First-principles data

formula & symmetry & functional & result \\
\hline
ZnAlSbTe & R3m, #160 & r2SCAN+rVV10 & electron eff. mass (ab plane) 0.15 m₀; effective electron mass in the c direction 0.19 m₀ \\
tokyoite (Ba$_{2}$MnV$_{2}$O$_{8}$(OH)) & - & r2SCAN+U & electron effective mass along [010] 2.1 m₀; m$_{e}$* at 3° from c 46 m₀ \\
Tl$_{2}$VTe$_{3}$O$_{12}$ & R-3m, #166 & r2SCAN & electron eff. mass (ab plane) 1.7 m₀; effective electron mass in the c direction 1.2 m₀ \\
RbGd(NH$_{2}$)$_{4}$ & C2/c, #15 & r2SCAN & electron effective mass along [010] 0.47 m₀; m$_{e}$* (2° from [100]) 0.49 m₀; m$_{e}$* at 2° from the ab-plane normal 0.52 m₀ \\
Cs$_{2}$TlNiOF$_{5}$ & I4mm, #107 & r2SCAN+U & electron eff. mass (ab plane) 0.82 m₀; effective electron mass in the c direction 0.46 m₀ \\
LiTlY$_{2}$S$_{4}$ & Cmcm, #63 & r2SCAN & conduction-band effective mass along a 0.33 m₀; electron effective mass along [010] 0.90 m₀; effective electron mass in the c direction 4.1 m₀ \\
C$_{6}$H$_{3}$Br$_{3}$O$_{2}$ & P2$_{1}$2$_{1}$2$_{1}$, #19 & r2SCAN+rVV10 & effective electron mass in the c direction 0.65 m₀; electron effective mass along [010] 1.0 m₀; conduction-band effective mass along a 2.4 m₀ \\
RbK3Tl4Br8 & R-3m & r2SCAN+rVV10 & electron eff. mass (ab plane) 0.38 m₀; effective electron mass in the c direction 0.69 m₀ \\
Ta$_{2}$Se$_{9}$ & C2/c, #15 & r2SCAN+rVV10 & m$_{e}$* at 9° from c 0.40 m₀; electron effective mass along [010] 2.1 m₀; electron mass in a direction 9° away from the perpendicular to the b–c plane 2.1 m₀ \\
Li$_{2}$ZnF$_{4}$ & C2/m, #12 & r2SCAN & electron effective mass along [010] 0.59 m₀; m$_{e}$* at 15° from the ab-plane normal 0.68 m₀; m$_{e}$* (15° from [100]) 0.78 m₀ \\
Y$_{4}$TeSe$_{5}$ & C2/m, #12 & r2SCAN+rVV10 & electron effective mass along [010] 0.24 m₀; effective electron mass in the c direction 0.25 m₀ \\
Li2PbZrF8 & I-4 & r2SCAN & electron eff. mass (ab plane) 20 m₀; effective electron mass in the c direction 43 m₀ \\
Ag$_{2}$Cl$_{6}$Ru & P-1 & r2SCAN+rVV10 & effective electron mass at 11° to the [10−1] direction 1.4 m₀; electron effective mass at 6° from the b axis 2.5 m₀; effective electron mass at 2° to the [1−11] direction 3.8 m₀ \\
tavorite Fe(SO$_{4}$)F & C2/c, #15 & r2SCAN+U & effective electron mass in the c direction 7.8 m₀; electron effective mass along [010] 7.8 m₀ \\
Ag$_{2}$CdCl$_{4}$ & I-42m, #121 & r2SCAN+rVV10 & electron eff. mass (ab plane) 0.37 m₀; effective electron mass in the c direction 0.38 m₀ \\
Cd$_{5}$GeCl$_{12}$ & C2/m, #12 & r2SCAN+rVV10 & conduction-band effective mass along a 0.49 m₀; electron effective mass along [010] 0.49 m₀; effective mass of electrons along the ab-plane normal 0.80 m₀ \\